r²SCAN+rVV10 run on C2H4AgN3S2 in #14 finished: hole mass (at 2° from a) = 0.55 m_e, hole mass (at 2° from the normal to the ab plane) = 9.6 m_e, hole mass (along b) = 14 m_e
DFT-r2SCAN run on Eu6H26Mg7 in #12 finished: hole mass (along b) = 7.3 m_e, hole mass (at 17° from a) = 32 m_e
DFT-r2SCAN run on Cd2O8TcU in #65 finished: hole mass (along c) = 1.1 m_e, hole mass (along b) = 3.0 m_e, hole mass (along a) = 4.2 m_e
r²SCAN+rVV10 run on Cs2Li2Te4U in #12 finished: hole mass (along b) = 0.37 m_e, hole mass (at 25° from [101]) = 18 m_e
r²SCAN+rVV10 run on PbPtCl6 in R-3m finished: hole mass (in the ab plane) = 15 m_e, hole mass (along c) = 1.2 m_e
r²SCAN+rVV10 run on C18H15BrO3 in #4 finished: hole mass (along a) = 3.1 m_e, hole mass (along b) = 4.0 m_e
DFT-r2SCAN run on Ca2InVO6 in P21/c finished: hole mass (along b) = 4.4 m_e, hole mass (at 21° from the normal to the ab plane) = 4.4 m_e, hole mass (at 14° from [10−1]) = 5.6 m_e
r²SCAN+rVV10 run on Ga2I3Tl in #139 finished: hole mass (in the ab plane) = 0.31 m_e, hole mass (along c) = 0.30 m_e
r²SCAN+rVV10 run on C6H6CdINO3 in P-1 finished: hole mass (at 17° from the normal to the ab plane) = 5.2 m_e, hole mass (at 19° from [110]) = 10 m_e, hole mass (at 17° from [1−10]) = 42 m_e
DFT-r2SCAN run on B2CsNbO6 in #31 finished: hole mass (along c) = 1.9 m_e, hole mass (along b) = 2.6 m_e, hole mass (along a) = 3.1 m_e
r²SCAN+rVV10 run on BiClP in #12 finished: hole mass (at 2° from a) = 0.31 m_e, hole mass (along b) = 1.2 m_e, hole mass (at 2° from the normal to the ab plane) = 1.7 m_e
DFT-r2SCAN run on Na3CoSn3S8 in R-3m finished: hole mass (in the ab plane) = 1.5 m_e, hole mass (along c) = 6.4 m_e
DFT-r2SCAN run on ZrP2S6 in P42/m finished: hole mass (in the ab plane) = 1.9 m_e, hole mass (along c) = 0.49 m_e
DFT-r2SCAN run on AcH2F in P63/mmc finished: hole mass (in the ab plane) = 0.67 m_e, hole mass (along c) = 0.27 m_e
r²SCAN+rVV10 run on Ba2SeS in Pmmn finished: hole mass (along b) = 0.43 m_e, hole mass (along a) = 1.7 m_e, hole mass (along c) = 1.8 m_e
DFT-r2SCAN run on LiCdF4 in P-1 finished: hole mass (at 12° from c) = 4.6 m_e, hole mass (at 15° from the normal to the ac plane) = 8.5 m_e, hole mass (at 9° from the normal to the bc plane) = 11 m_e
DFT-r2SCAN run on CuLiO8Y4 in #65 finished: hole mass (along a) = 0.73 m_e, hole mass (along c) = 0.73 m_e, hole mass (along b) = 31 m_e
DFT-r2SCAN run on CdF9Mg2Tl3 in #164 finished: hole mass (in the ab plane) = 3.5 m_e, hole mass (along c) = 9.4 m_e
r²SCAN+rVV10 run on LaBiOSe2 in P4/nmm finished: hole mass (in the ab plane) = 0.15 m_e, hole mass (along c) = 21 m_e
r²SCAN+rVV10 run on Sn2GeI6 in P-31m finished: hole mass (in the ab plane) = 1.5 m_e, hole mass (along c) = 0.89 m_e
DFT-r2SCAN run on InLa2O6Tm in #14 finished: hole mass (at 7° from a) = 1.5 m_e, hole mass (along b) = 1.5 m_e, hole mass (at 7° from the normal to the ab plane) = 1.8 m_e
DFT-r2SCAN run on AuO2Rh in #194 finished: hole mass (in the ab plane) = 2.4 m_e, hole mass (along c) = 8.2 m_e
r²SCAN+rVV10 run on RbKMoSe4 in P21/m finished: hole mass (along b) = 0.49 m_e, hole mass (at 6° from a) = 1.1 m_e, hole mass (at 6° from the normal to the ab plane) = 14 m_e
r²SCAN+rVV10 run on CH4LiN3 in #14 finished: hole mass (along b) = 4.3 m_e, hole mass (along a) = 5.9 m_e, hole mass (normal to the ab plane) = 28 m_e